[DFT (PBEsol)] TiGe (Pnma), (001) surface: surface energy γ = 1.50 J/m^2
[r2SCAN meta-GGA] Ni7Si (Fm-3m), (111) surface: surface energy γ = 2.04 J/m^2
[DFT (PBEsol)] NiPdGe(0001) surface (P6₃/mmc, No. 194), without spin polarization: surface energy γ = 1.35 J/m^2
[r2SCAN meta-GGA] chalcopyrite MgSiAs₂(110) surface: surface energy γ = 0.73 J/m^2
[DFT-LDA] Th2NiN (Cmcm), (130) surface, no spin: surface energy γ = 1.26 J/m^2
[r2SCAN meta-GGA] Os₄ZnAl₆Ge(010) surface (P2, No. 3) (remark: may be polar): surface energy γ = 2.19 J/m^2
[r²SCAN+D4] GeSiSe3 (P21/c), (110) surface: surface energy γ = 0.19 J/m^2
[r2SCAN meta-GGA] Tb₂MoSi₂(001) surface (C2/m, No. 12): surface energy γ = 1.34 J/m^2
[r2SCAN meta-GGA] La3Bi5O12 (I-43m), (211) surface (remark: may be polar): surface energy γ = 0.78 J/m^2
[r2SCAN meta-GGA] Fe₆Ni₁₆Si₇(111) surface (Fm-3m, No. 225): surface energy γ = 1.99 J/m^2
[r2SCAN meta-GGA] Mo₂GeB₂(211) surface (P4/mbm, No. 127): surface energy γ = 1.42 J/m^2
[r2SCAN meta-GGA] Ca₃GeO(121) surface (Pnma, No. 62): surface energy γ = 0.85 J/m^2